Relaxed structures from a DFT study of an O vacancy near the interface of HfO2 on GaN(0001)

They can include metastable forms and reference structures, such as a clean host or a free molecule. Learned potentials proposed many of the starting structures, and made any amorphous part.

A periodic cell (Ga75H4Hf36N75O72, charge -2), relaxed in HSE06:
262
Lattice="11.4785 0 0 -0.4415 11.47 0 0.3635 -0.1144 23.3649" pbc="T T T"
N 6.717 0.384 0.094
N 8.963 2.573 0.071
N 5.8 3.301 0.097
N 11.023 4.708 0.115
N 1.844 7.029 0.148
N 10.26 7.866 0.108
N 0.982 10.251 0.124
N 0.558 1.567 0.182
N 2.598 3.937 0.199
N 4.134 9.283 0.179
N 8.04 5.604 0.272
N 4.935 6.332 0.266
N 7.028 8.594 0.261
N 3.667 0.933 0.377
N 9.33 10.9 0.36
Ga 4.41 4.52 0.743
Ga 0.572 8.414 0.692
Ga 8.479 0.816 0.777
Ga 10.737 2.906 0.789
Ga 7.563 3.76 0.759
Ga 1.308 5.269 0.772
Ga 9.864 6.087 0.797
Ga 8.816 9.049 0.753
Ga 5.852 10.008 0.78
Ga 2.789 10.555 0.753
Ga 5.398 1.569 0.89
Ga 2.249 2.168 0.894
Ga 3.55 7.541 0.919
Ga 6.662 6.853 0.96
Ga -0.344 11.364 1.001
N 0.52 8.372 2.718
N 8.473 0.739 2.76
N 5.381 1.507 2.826
N 2.269 2.221 2.844
N 10.685 2.985 2.78
N 7.588 3.788 2.755
N 4.46 4.532 2.756
N 1.369 5.298 2.768
N 9.794 6.076 2.77
N 3.583 7.593 2.848
N 8.897 9.116 2.761
N 5.82 9.944 2.782
N 2.734 10.636 2.763
N 6.692 6.826 2.889
N -0.37 11.397 2.901
Ga 6.715 0.233 3.416
Ga 3.61 0.947 3.409
Ga 8.911 2.513 3.4
Ga 5.813 3.302 3.398
Ga 2.702 4.03 3.394
Ga 11.099 4.781 3.399
Ga 8.039 5.56 3.427
Ga 4.908 6.303 3.421
Ga 1.8 7.081 3.404
Ga 10.235 7.867 3.383
Ga 7.133 8.642 3.404
Ga 4.065 9.392 3.402
Ga 0.986 10.115 3.425
Ga 9.314 10.892 3.417
Ga 0.505 1.73 3.462
N 6.708 0.215 5.371
N 3.606 0.966 5.368
N 0.499 1.743 5.409
N 8.906 2.506 5.376
N 5.815 3.285 5.362
N 2.709 4.042 5.369
N 11.097 4.797 5.377
N 8.026 5.567 5.391
N 4.917 6.33 5.384
N 1.815 7.09 5.377
N 10.222 7.86 5.365
N 7.135 8.63 5.378
N 4.051 9.384 5.37
N 0.956 10.137 5.388
N 9.329 10.907 5.378
Ga 8.466 0.719 6.01
Ga 5.379 1.488 5.967
Ga 2.279 2.248 5.98
Ga 10.662 3.025 6.032
Ga 7.582 3.784 5.999
Ga 4.48 4.549 5.987
Ga 1.381 5.308 6.008
Ga 9.788 6.082 6.016
Ga 6.687 6.848 6
Ga 3.588 7.605 5.995
Ga 0.497 8.359 6.021
Ga 8.896 9.128 6.02
Ga 5.813 9.9 6
Ga 2.725 10.651 5.995
Ga 11.097 11.417 5.997
N 5.386 1.479 7.913
N 2.279 2.252 7.929
N 4.488 4.552 7.937
N 2.715 10.656 7.944
N 11.535 -0.034 7.953
N 8.467 0.709 7.967
N 10.669 3.036 8.011
N 7.585 3.784 7.955
N 1.379 5.315 7.982
N 9.779 6.084 7.986
N 6.679 6.855 7.971
N 3.579 7.609 7.963
N 0.485 8.364 7.984
N 8.896 9.139 7.985
N 5.803 9.898 7.953
Ga 3.619 0.981 8.53
Ga 5.806 3.259 8.541
Ga 6.692 0.202 8.587
Ga 0.529 1.736 8.592
Ga 8.89 2.49 8.585
Ga 2.727 4.032 8.55
Ga 8.004 5.578 8.593
Ga 4.905 6.337 8.592
Ga 1.819 7.103 8.611
Ga 7.126 8.646 8.627
Ga 4.043 9.392 8.594
Ga 0.939 10.165 8.565
Ga 9.35 10.914 8.641
Ga 11.097 4.833 8.655
Ga 10.195 7.863 8.656
N 3.638 0.987 10.449
N 6.699 0.194 10.531
N 8.885 2.473 10.55
N 5.81 3.246 10.47
N 2.758 4.021 10.487
N 7.977 5.575 10.546
N 4.028 9.405 10.547
N 0.928 10.182 10.497
N 0.554 1.753 10.56
N 4.872 6.342 10.557
N 1.794 7.105 10.591
N 10.181 7.864 10.617
N 7.112 8.669 10.578
N 9.369 10.928 10.606
N 11.104 4.85 10.67
Ga 2.363 2.244 11.116
Ga 10.663 3.017 11.076
Ga 7.546 3.769 11.07
Ga 4.515 4.518 11.136
Ga 6.659 6.888 11.136
Ga 0.465 8.436 11.132
Ga 2.7 10.702 11.088
Ga 8.437 0.667 11.187
Ga 5.386 1.478 11.158
Ga 1.476 5.268 11.165
Ga 3.561 7.645 11.195
Ga 11.574 -0.031 11.254
Ga 9.692 6.109 11.337
Ga 8.871 9.151 11.339
Ga 5.769 9.932 11.264
O 10.572 2.793 12.918
O 7.535 3.683 12.938
H 8.841 9.24 12.893
O 2.488 11 12.865
O 5.34 1.27 12.954
O 2.493 2.322 12.988
O 4.798 4.249 12.957
O 2.103 5.29 12.957
O 6.402 6.919 12.969
O 0.619 8.62 12.998
O 0.316 0.083 13.113
O 8.292 0.628 13.103
O 9.234 6.223 13.113
O 3.385 7.885 13.067
O 5.648 9.93 13.119
Hf 1.54 7.049 13.911
Hf 0.684 1.952 13.971
Hf 8.817 2.465 13.97
Hf 6.466 5.129 14.062
Hf 3.878 0.843 14.156
Hf 5.125 8.065 14.187
Hf 3.409 4.386 14.424
Hf 1.196 10.208 14.35
O 4.732 6.089 14.61
Hf 6.846 11.105 14.636
O 11.439 6.002 14.685
O 6.783 9.019 15.005
O 1.834 0.825 15.147
O 1.495 3.474 15.091
O 8.987 4.1 15.116
Hf 9.438 6.182 15.063
O 3.041 10.494 15.175
O 10.439 1.823 15.338
O 2.432 5.951 15.441
O 5.538 0.41 15.528
O 7.704 1.717 15.528
O 3.942 2.53 15.463
O 1.449 8.314 15.477
O 7.431 6.275 15.554
O 5.928 4.111 15.711
O 11.283 10.165 15.801
O 8.493 10.739 15.86
O 4.254 8.429 16.095
Hf 0.713 4.932 16.321
O 9.648 7.93 16.277
Hf 10.67 0.192 16.665
Hf 5.936 2.253 16.718
Hf 7.8 8.894 16.698
O 10.061 5.252 16.91
Hf 4.172 10.438 16.861
Hf 9.348 3.188 17.005
Hf 2.944 7.215 17.026
Hf 2.45 2.185 17.053
Hf -0.012 8.62 17.222
O 6.193 10.196 17.154
O 2.41 4.306 17.333
O 4.526 5.855 17.274
O 11.474 3.429 17.435
Hf 6.515 5.497 17.368
O 0.768 6.607 17.473
O 0.816 1.066 17.551
O 7.463 3.544 17.563
O 3.565 0.578 17.661
O 6.817 7.504 17.844
O 1.979 8.952 17.901
O 9.762 1.451 18.036
O 4.438 2.92 18.124
O 10.496 10.217 18.18
O 6.071 0.943 18.33
O 8.074 9.581 18.72
O 4.333 9.918 18.842
Hf 3.654 4.791 18.871
Hf 10.432 5.779 18.88
O 8.49 5.98 18.868
Hf 11.561 2.258 19.147
O 3.203 6.922 19.097
O 10.691 7.767 19.121
O 2.186 2.473 19.207
O 5.811 5.025 19.237
Hf 6.268 10.614 19.206
O 10.081 3.773 19.472
Hf 4.253 1.286 19.621
Hf 7.7 7.634 19.747
Hf 2.797 8.963 19.777
Hf 9.574 10.505 19.957
O 1.825 5.035 20.121
O 11.335 0.619 20.328
O 8.3 0.175 20.445
O 6.164 8.856 20.409
O 2.305 10.792 20.419
O 5.617 2.542 20.619
O 5.656 0.131 20.756
O 1.343 7.963 20.919
O 9.002 8.694 20.906
O 4.01 4.494 21.002
O 10.3 5.882 21.04
Hf 6.083 4.505 21.099
O 0.232 2.996 21.177
O 7.955 3.45 21.259
O 6.93 6.479 21.263
Hf 10.86 7.901 21.306
O 11.065 9.947 21.306
O 2.941 1.608 21.389
Hf 2.784 6.523 21.383
Hf 7.06 1.405 21.509
Hf 2.205 3.512 21.477
Hf 1.399 0.041 21.631
Hf 9.977 3.933 21.575
Hf 5.52 7.882 22.015
H 3.985 0.944 22.726
H 8.24 5.742 22.658
H 9.827 10.755 22.719

A periodic cell (Ga75H4Hf36N75O72, charge +2), relaxed in HSE06:
262
Lattice="11.4785 0 0 -0.4415 11.47 0 0.3635 -0.1144 23.3649" pbc="T T T"
N 10.257 7.86 0.028
N 6.717 0.442 0.129
N 8.899 2.597 0.095
N 5.731 3.425 0.108
N 4.819 6.434 0.102
N 6.993 8.64 0.148
N 4.129 9.359 0.13
N 0.969 10.275 0.126
N 0.573 1.633 0.172
N 2.557 4.049 0.152
N 10.933 4.72 0.203
N 7.978 5.643 0.25
N 3.632 1.018 0.314
N 1.824 7.093 0.254
N 9.321 10.95 0.292
Ga 0.501 8.468 0.732
Ga 8.832 9.081 0.662
Ga 8.47 0.844 0.837
Ga 10.7 2.92 0.85
Ga 7.497 3.81 0.802
Ga 4.35 4.611 0.762
Ga 1.206 5.296 0.847
Ga 9.801 6.132 0.821
Ga 5.82 10.094 0.808
Ga 2.775 10.63 0.75
Ga 5.36 1.66 0.86
Ga 2.234 2.245 0.913
Ga 6.618 6.873 0.931
Ga 3.547 7.673 0.957
Ga -0.357 11.427 0.977
N 4.415 4.617 2.739
N 0.472 8.427 2.715
N 8.855 9.161 2.677
N 2.709 10.699 2.734
N 8.441 0.782 2.773
N 5.345 1.569 2.788
N 2.242 2.289 2.833
N 10.64 3.021 2.799
N 7.542 3.841 2.757
N 1.318 5.35 2.788
N 9.737 6.134 2.771
N 6.631 6.885 2.824
N 5.793 9.996 2.758
N 3.555 7.665 2.852
N 11.073 11.447 2.867
Ga 6.673 0.295 3.416
Ga 3.583 1.01 3.405
Ga 8.863 2.561 3.418
Ga 5.763 3.36 3.395
Ga 2.663 4.094 3.409
Ga 11.038 4.83 3.411
Ga 7.985 5.617 3.423
Ga 4.866 6.371 3.443
Ga 1.759 7.142 3.403
Ga 10.182 7.925 3.378
Ga 7.106 8.696 3.386
Ga 4.034 9.463 3.416
Ga 0.954 10.174 3.41
Ga 9.283 10.927 3.404
Ga 0.473 1.773 3.463
N 3.571 1.021 5.35
N 5.77 3.338 5.343
N 10.172 7.921 5.342
N 7.095 8.682 5.344
N 6.661 0.27 5.36
N 0.457 1.787 5.394
N 8.851 2.559 5.368
N 2.669 4.093 5.358
N 11.045 4.848 5.367
N 7.97 5.627 5.368
N 4.882 6.39 5.377
N 1.778 7.145 5.358
N 4.018 9.443 5.36
N 0.922 10.19 5.359
N 9.283 10.95 5.354
Ga 11.495 -0.014 5.973
Ga 8.424 0.77 5.999
Ga 5.337 1.547 5.97
Ga 2.237 2.294 5.963
Ga 10.61 3.069 6.01
Ga 7.534 3.842 5.989
Ga 4.441 4.603 5.97
Ga 1.334 5.361 5.984
Ga 9.735 6.141 5.994
Ga 6.65 6.91 6.002
Ga 3.547 7.663 5.984
Ga 0.453 8.413 5.994
Ga 8.848 9.179 6.017
Ga 5.78 9.953 5.993
Ga 2.686 10.708 5.979
N 11.484 -0.009 7.921
N 5.342 1.546 7.921
N 2.227 2.288 7.905
N 7.538 3.849 7.941
N 4.449 4.608 7.904
N 1.333 5.357 7.948
N 3.544 7.662 7.945
N 0.442 8.41 7.949
N 5.77 9.953 7.947
N 2.677 10.706 7.921
N 8.422 0.768 7.955
N 10.602 3.07 7.973
N 9.727 6.143 7.952
N 6.646 6.918 7.965
N 8.837 9.187 7.979
Ga 3.569 1.025 8.508
Ga 0.459 1.767 8.526
Ga 5.767 3.341 8.53
Ga 2.691 4.073 8.487
Ga 0.902 10.204 8.526
Ga 6.655 0.261 8.565
Ga 8.825 2.551 8.579
Ga 11.033 4.867 8.576
Ga 7.967 5.635 8.584
Ga 4.876 6.384 8.553
Ga 1.777 7.149 8.56
Ga 10.154 7.917 8.623
Ga 7.077 8.699 8.645
Ga 4.006 9.448 8.562
Ga 9.296 10.963 8.616
N 3.579 1.028 10.446
N 2.724 4.045 10.419
N 6.658 0.274 10.522
N 0.457 1.759 10.484
N 5.77 3.364 10.472
N 7.958 5.639 10.544
N 4.864 6.379 10.51
N 1.766 7.13 10.543
N 3.997 9.46 10.524
N 0.906 10.208 10.46
N 8.8 2.55 10.569
N 11.026 4.86 10.565
N 10.147 7.922 10.584
N 7.042 8.724 10.635
N 9.302 10.974 10.583
Ga 2.242 2.276 10.993
Ga 10.61 3.044 11.017
Ga 1.376 5.276 10.986
Ga 5.339 1.585 11.056
Ga 7.492 3.871 11.121
Ga 4.445 4.598 11.112
Ga 6.629 6.905 11.141
Ga 3.555 7.669 11.087
Ga 0.44 8.462 11.092
Ga 2.651 10.733 11.06
Ga 11.524 -0.035 11.175
Ga 8.401 0.738 11.18
Ga 5.709 10.037 11.229
Ga 9.698 6.154 11.27
Ga 8.841 9.199 11.327
O 1.796 5.127 12.786
O 5.374 1.64 12.86
O 2.127 2.353 12.86
O 10.489 2.726 12.872
O 0.707 8.567 12.944
H 8.828 9.3 12.883
O 2.616 10.905 12.904
O 4.564 4.47 13.03
O 6.406 6.826 13.006
O 3.56 7.727 12.957
O -0.105 11.382 13.03
O 8.33 0.74 13.133
O 7.47 3.879 13.066
O 9.44 6.196 13.077
O 5.462 10.269 13.182
Hf 1.652 6.951 13.697
Hf 0.449 1.716 13.944
Hf 8.783 2.648 13.918
Hf 4.404 0.458 14.011
Hf 2.901 3.85 14.045
Hf 5.289 8.242 14.016
Hf 6.141 5.145 14.239
Hf 1.295 10.082 14.377
Hf 7.166 11.161 14.732
O 0.096 6.202 14.795
O 7.018 9.097 14.838
Hf 9.508 6.106 14.997
O 3.691 2.128 15.094
O 1.149 3.299 15.065
O 4.96 6.495 15.103
O 2.577 5.593 15.153
O 2.004 8.229 15.179
O 10.36 1.567 15.346
O 9.469 4.026 15.265
O 1.273 0.531 15.385
O 2.957 10.729 15.412
O 5.785 0.359 15.599
O 7.829 1.768 15.572
O 7.547 5.896 15.623
O 4.552 8.71 15.816
O -0.064 9.648 15.814
O 5.715 4.02 15.955
O 8.681 10.706 15.993
O 9.485 7.919 16.141
Hf 0.817 4.935 16.32
Hf 3.356 7.13 16.418
Hf 10.65 11.387 16.639
Hf 7.779 8.857 16.688
Hf 2.575 1.817 16.814
Hf 6.133 2.175 16.858
Hf 9.385 2.652 16.901
O 10.541 5.945 16.973
Hf 4.214 10.305 16.991
O 2.433 3.866 17.131
Hf 11.3 8.003 17.136
O 1.467 6.626 17.308
O 6.276 10.145 17.26
O 7.625 3.389 17.537
Hf 6.561 5.404 17.456
O 11.056 3.689 17.626
O 0.917 1.223 17.741
O 4.351 5.913 17.721
O 2.913 8.745 17.784
O 3.503 0.34 17.872
O 6.807 7.438 17.866
O 9.936 1.108 18.058
O 4.336 2.546 18.073
O 10.831 9.914 18.181
O 6.278 0.961 18.48
Hf 3.662 4.297 18.732
O 8.293 5.728 18.726
O 8.284 9.467 18.668
Hf 10.174 5.347 18.893
O 10.849 7.318 19.076
O 4.539 10.192 19.087
O 5.788 4.508 19.163
Hf 11.526 2.279 19.276
Hf 6.572 10.612 19.255
O 1.852 3.358 19.487
O 9.906 3.494 19.73
Hf 7.815 7.531 19.735
Hf 3.031 8.959 19.737
Hf 4.41 0.826 19.759
Hf 9.823 10.376 19.865
O 11.481 0.525 20.337
O 8.506 0.111 20.484
O 6.512 8.905 20.469
O 2.535 10.681 20.545
O 1.614 7.845 20.741
O 5.499 2.356 20.82
O 4.153 7.694 20.812
O 9.238 8.533 20.792
O 5.909 -0.028 20.911
O 3.798 4.705 20.872
O 9.967 5.802 21.002
O 2.808 1.552 21.112
Hf 6.05 4.276 21.114
O 6.797 6.39 21.128
O 11.317 9.729 21.14
Hf 11.037 7.645 21.189
O 7.858 3.395 21.304
O 1.252 5.345 21.256
O 11.573 2.849 21.352
Hf 1.474 -0.085 21.634
Hf 7.213 1.309 21.563
Hf 1.998 3.421 21.551
Hf 2.764 6.436 21.683
Hf 9.897 3.873 21.755
Hf 5.774 8.004 22.082
H 8.222 5.747 22.623
H 9.734 10.916 22.646
H 3.975 1.033 22.668

A periodic cell (Ga75H4Hf36N75O72, charge -1, net moment 1 μB), relaxed in HSE06:
262
Lattice="11.4785 0 0 -0.4415 11.47 0 0.3635 -0.1144 23.3649" pbc="T T T"
N 6.734 0.493 0.048
N 8.976 2.626 0.118
N 5.745 3.431 0.095
N 2.56 3.963 0.142
N 1.76 6.988 0.15
N 10.222 7.88 0.097
N 0.963 10.256 0.105
N 0.559 1.591 0.203
N 10.969 4.727 0.16
N 4.842 6.509 0.197
N 6.978 8.639 0.217
N 7.981 5.652 0.287
N 9.315 10.935 0.324
N 3.665 0.871 0.416
Ga 4.355 4.643 0.721
Ga 0.533 8.428 0.705
Ga 8.791 9.089 0.722
Ga 5.755 10.106 0.717
Ga 8.482 0.87 0.778
Ga 5.369 1.647 0.846
Ga 7.531 3.798 0.775
Ga 1.244 5.247 0.817
Ga 9.814 6.112 0.823
Ga 2.255 2.156 0.899
Ga 10.746 2.922 0.851
Ga 3.435 7.794 0.864
Ga 2.803 10.431 0.853
Ga 6.599 6.89 0.977
Ga -0.351 11.39 0.988
N 8.451 0.768 2.747
N 4.427 4.589 2.729
N 0.488 8.397 2.716
N 8.862 9.146 2.726
N 5.783 9.978 2.738
N 5.364 1.555 2.792
N 2.258 2.259 2.838
N 10.67 3.009 2.814
N 7.563 3.822 2.757
N 1.341 5.319 2.779
N 9.762 6.105 2.783
N 3.558 7.633 2.835
N 2.702 10.675 2.832
N 6.652 6.865 2.876
N -0.393 11.418 2.889
Ga 6.685 0.268 3.392
Ga 3.601 0.988 3.409
Ga 8.885 2.54 3.406
Ga 5.78 3.346 3.383
Ga 2.684 4.063 3.4
Ga 11.07 4.81 3.421
Ga 8.005 5.595 3.43
Ga 4.862 6.35 3.421
Ga 1.783 7.113 3.397
Ga 10.201 7.9 3.381
Ga 7.099 8.688 3.389
Ga 4.039 9.419 3.424
Ga 0.954 10.139 3.443
Ga 9.289 10.92 3.408
Ga 0.497 1.748 3.468
N 6.686 0.24 5.35
N 5.792 3.315 5.347
N 3.591 0.998 5.367
N 0.486 1.763 5.41
N 8.885 2.531 5.374
N 2.691 4.068 5.366
N 11.076 4.822 5.386
N 8 5.597 5.385
N 4.895 6.358 5.379
N 1.795 7.115 5.37
N 10.198 7.889 5.357
N 7.114 8.66 5.359
N 4.036 9.409 5.381
N 0.932 10.16 5.397
N 9.31 10.931 5.367
Ga 11.518 -0.03 6
Ga 8.443 0.741 6.002
Ga 5.363 1.516 5.96
Ga 2.265 2.274 5.982
Ga 10.645 3.044 6.03
Ga 7.56 3.809 5.99
Ga 4.462 4.577 5.985
Ga 1.363 5.335 6.007
Ga 9.765 6.11 6.012
Ga 6.663 6.879 5.995
Ga 3.566 7.63 5.996
Ga 0.476 8.381 6.021
Ga 8.873 9.154 6.014
Ga 5.797 9.928 5.998
Ga 2.707 10.681 5.993
N 5.373 1.497 7.904
N 2.265 2.273 7.928
N 7.573 3.802 7.945
N 4.475 4.573 7.932
N 5.791 9.916 7.949
N 2.701 10.679 7.944
N 11.521 -0.015 7.954
N 8.452 0.726 7.96
N 10.657 3.049 8.006
N 1.367 5.334 7.978
N 9.764 6.105 7.978
N 6.664 6.878 7.963
N 3.564 7.628 7.962
N 0.472 8.383 7.981
N 8.879 9.158 7.977
Ga 3.606 1.004 8.528
Ga 5.794 3.278 8.527
Ga 2.715 4.051 8.544
Ga 6.678 0.22 8.58
Ga 0.519 1.753 8.592
Ga 8.878 2.506 8.577
Ga 11.082 4.848 8.639
Ga 7.989 5.598 8.579
Ga 4.892 6.357 8.586
Ga 1.805 7.121 8.607
Ga 10.182 7.884 8.645
Ga 7.112 8.665 8.627
Ga 4.03 9.412 8.587
Ga 0.926 10.183 8.563
Ga 9.338 10.931 8.634
N 6.686 0.204 10.524
N 3.627 1.011 10.451
N 8.88 2.482 10.548
N 5.804 3.258 10.453
N 2.751 4.038 10.481
N 7.969 5.587 10.529
N 4.017 9.417 10.542
N 0.921 10.195 10.499
N 0.553 1.764 10.564
N 4.866 6.356 10.552
N 1.786 7.115 10.589
N 10.177 7.88 10.604
N 7.103 8.679 10.579
N 9.364 10.937 10.598
N 11.094 4.854 10.651
Ga 7.538 3.783 11.049
Ga 5.38 1.494 11.148
Ga 2.356 2.268 11.124
Ga 10.661 3.025 11.072
Ga 4.513 4.53 11.115
Ga 1.458 5.279 11.14
Ga 6.655 6.894 11.131
Ga 0.459 8.446 11.126
Ga 2.695 10.72 11.073
Ga 8.427 0.67 11.164
Ga 3.553 7.657 11.186
Ga 11.567 -0.019 11.253
Ga 9.692 6.119 11.299
Ga 8.866 9.16 11.333
Ga 5.758 9.942 11.261
O 5.34 1.286 12.944
O 10.587 2.779 12.919
O 7.513 3.672 12.917
O 4.788 4.225 12.936
H 8.846 9.247 12.887
O 2.492 11.029 12.853
O 2.483 2.395 13.015
O 2.056 5.268 12.953
O 6.405 6.89 12.968
O 0.633 8.611 12.998
O 0.322 0.085 13.12
O 8.293 0.606 13.084
O 9.271 6.222 13.074
O 3.388 7.862 13.067
O 5.629 9.922 13.117
Hf 8.806 2.46 13.908
Hf 1.539 7.037 13.912
Hf 0.691 1.937 13.993
Hf 6.438 5.097 14.077
Hf 3.909 0.826 14.161
Hf 5.146 8.041 14.163
Hf 3.35 4.347 14.348
Hf 1.229 10.202 14.329
O 4.703 6.038 14.597
Hf 6.885 11.083 14.628
O 11.451 5.981 14.704
O 6.833 9 14.946
Hf 9.436 6.172 15.017
O 1.874 0.793 15.127
O 8.975 4.079 15.059
O 3.086 10.448 15.149
O 1.481 3.413 15.215
O 10.459 1.833 15.366
O 3.969 2.533 15.445
O 5.566 0.391 15.52
O 7.747 1.688 15.505
O 2.423 5.903 15.455
O 7.433 6.278 15.535
O 1.463 8.284 15.482
O 6.014 4.081 15.752
O -0.144 10.156 15.798
O 8.559 10.725 15.843
O 4.31 8.387 16.085
O 9.703 7.933 16.204
Hf 0.705 4.951 16.36
Hf 7.862 8.848 16.623
Hf 10.719 0.173 16.673
Hf 5.979 2.218 16.708
Hf 4.208 10.398 16.839
Hf 9.361 3.125 16.912
O 9.985 5.248 16.852
Hf 3.01 7.168 17.011
Hf 2.542 2.214 17.06
O 6.254 10.158 17.101
Hf 0.037 8.592 17.179
O 4.607 5.819 17.296
O 2.392 4.314 17.43
Hf 6.617 5.432 17.405
O 0.833 1.217 17.521
O 0.723 6.596 17.538
O 7.518 3.429 17.565
O 3.563 0.508 17.653
O 11.363 3.624 17.665
O 6.964 7.46 17.843
O 2.038 8.891 17.881
O 9.817 1.423 18.038
O 4.433 2.85 18.095
O 10.668 10.201 18.196
O 6.082 0.882 18.314
O 8.231 9.563 18.623
O 8.415 5.717 18.848
O 4.42 9.818 18.806
Hf 3.731 4.788 18.896
Hf 10.38 5.557 18.873
O 3.23 6.845 19.058
O 10.31 7.599 19.126
Hf 6.375 10.528 19.142
Hf 11.573 2.234 19.204
O 5.829 4.856 19.226
O 2.243 2.457 19.301
Hf 4.284 1.145 19.586
Hf 7.991 7.575 19.634
O 10.072 3.65 19.671
Hf 2.9 8.923 19.785
Hf 9.659 10.461 19.942
O 1.861 4.969 20.303
O 6.474 8.832 20.327
O 2.339 10.763 20.32
O 8.354 0.114 20.389
O 11.341 0.605 20.402
O 5.709 0.02 20.701
O 5.563 2.47 20.654
O 1.313 7.733 20.781
O 9.046 8.751 21
Hf 6.199 4.363 21.102
O 4.095 4.713 21.113
O 10.22 5.826 21.076
O 6.974 6.404 21.163
O 11.229 9.836 21.165
O 0.322 2.97 21.272
O 7.966 3.32 21.285
Hf 10.846 7.817 21.303
Hf 7.094 1.292 21.44
O 3.004 1.469 21.416
Hf 2.281 3.334 21.448
N 3.953 8.065 21.371
Hf 2.745 6.488 21.495
Hf 1.456 -0.064 21.627
Hf 10.024 3.872 21.698
Hf 5.862 7.924 21.977
H 8.228 5.77 22.663
H 9.783 10.83 22.68
H 3.973 0.832 22.762
